Computed values

K4HI2Cl (#10) | r²SCAN+rVV10 | absolute value of the nuclear quadrupole coupling constant of chlorine: 2.98 MHz | highest pure quadrupole resonance frequency of chlorine: 1.51 MHz
P2S5 (#15) | r²SCAN+rVV10 | formation energy from the elements: -0.2 eV atom⁻¹; vs experiment: P4S10 (P-1): formation enthalpy = -309 kJ/mol (298 K)
SnZnRu2Sc4 (#166) | r2SCAN | ε2 at 0.5 eV excluding the intraband (Drude) term: 59 | ε2 at 0.75 eV excluding the intraband (Drude) term: 36 | ε2 at 1 eV excluding the intraband (Drude) term: 34 | ε2 at 1.25 eV excluding the intraband (Drude) term: 26 | ε2 at 1.5 eV excluding the intraband (Drude) term: 16 | ε2 at 2 eV excluding the intraband (Drude) term: 14
LiNaCsBr3 (#63) | r²SCAN+rVV10 | main component Vzz of the EFG tensor at Cs: 4.09 ×10²¹ V/m² | asymmetry parameter of the electric field gradient at Cs: 0.20 | absolute value of the nuclear quadrupole coupling constant of cesium: 0.339 MHz | highest pure quadrupole resonance frequency of cesium: 0.072 MHz | main component Vzz of the EFG tensor at Na: -0.188 ×10²¹ V/m² | asymmetry parameter of the electric field gradient at Na: 0.71